First-principles data

r²SCAN+rVV10 predicts that potassium sodium telluride (KNaTe) (Pnma) has a distance to the next valence band of 0.00 eV.
DFT (r2SCAN) gives PrBiCu2O2S2 (P4mm) a distance to the next valence band of 0.00 eV.
r²SCAN+rVV10 gives C7H6N2O5 (Cc) a distance to the next valence band of 0.00 eV.
DFT (r2SCAN) gives magnesium chromium oxide (MgCrO4) (Cmcm) a distance to the next valence band of 0.01 eV.
r²SCAN+rVV10 predicts that BaYAgSe2S (Cmcm) has a distance to the next valence band of 0.05 eV.
DFT (r2SCAN) predicts that Ba2La2Si4O13 (P-1) has a distance to the next valence band of 0.03 eV.
DFT (r2SCAN) gives yttrium hafnium oxide (Y2HfO5) (Cmcm) a distance to the next valence band of 0.27 eV.
r²SCAN+rVV10 gives Na2Pd(OH)6 (P-3) a distance to the next valence band of 0.32 eV.
DFT (r2SCAN) predicts that RbIn(SeO4)2 (R-3) has a distance to the next valence band of 0.00 eV.
DFT (r2SCAN) gives SrGeTeO6 (P-31c) a distance to the next valence band of 0.00 eV.
DFT (r2SCAN) gives Ta2RuPdSn2 (I-42d) a distance to the next valence band of 0.00 eV.
DFT (r2SCAN) gives CsH5P2O6 (C2/c) a distance to the next valence band of 0.05 eV.
r²SCAN+rVV10 predicts that K2LiCdCl5 (Cmc21) has a distance to the next valence band of 0.00 eV.
r²SCAN+rVV10 gives AgSbSe (Pnma) a distance to the next valence band of 0.05 eV.
r²SCAN+rVV10 gives C16H18 (P21/c) a distance to the next valence band of 0.00 eV.
r²SCAN+rVV10 predicts that C12H14Cl2O4 (C2/c) has a distance to the next valence band of 0.00 eV.
DFT (r2SCAN) predicts that wadsleyite-type Zn2SiO4 has a distance to the next valence band of 0.43 eV.
r²SCAN+rVV10 gives La3ONTe2 (Pnma) a distance to the next valence band of 0.00 eV.
r²SCAN+rVV10 gives Tl3InAt4 (I4/mmm) a distance to the next valence band of 0.59 eV.
DFT (r2SCAN) predicts that Ba3Al2N4 (Pnna) has a distance to the next valence band of 0.00 eV.
DFT (r2SCAN) predicts that zinc beryllium sulfide (Zn3BeS4) (R3m) has a distance to the next valence band of 0.00 eV.
r²SCAN+rVV10 predicts that PrSI (R-3m) has a distance to the next valence band of 0.51 eV.
DFT (r2SCAN) gives Sr2Mg(OH)6 (P21/c) a distance to the next valence band of 0.01 eV.
r²SCAN+rVV10 predicts that strontium lutetium selenide (SrLu2Se4) (Pnma) has a distance to the next valence band of 0.06 eV.
r²SCAN+rVV10 predicts that Na8OI3Br3 (R-3m) has a distance to the next valence band of 0.01 eV.
DFT (r2SCAN) predicts that sodium lithium phosphide (Na2LiP) (P63/mmc) has a distance to the next valence band of 0.00 eV.
DFT (r2SCAN) predicts that AgV3O8 (P21/m) has a distance to the next valence band of 0.00 eV.
r²SCAN+rVV10 gives CaZn2Br6·6H2O (C2/m) a distance to the next valence band of 0.02 eV.
DFT (r2SCAN) predicts that lithium silver zirconium sulfide (Li3AgZr2S6) (C2/m) has a distance to the next valence band of 0.47 eV.
r²SCAN+rVV10 gives C7H10N2O5 (P21) a distance to the next valence band of 0.07 eV.
DFT (r2SCAN) predicts that Na2HAsO4 (P21) has a distance to the next valence band of 0.02 eV.
r²SCAN+rVV10 predicts that C16H10F2N2 (P21/c) has a distance to the next valence band of 0.00 eV.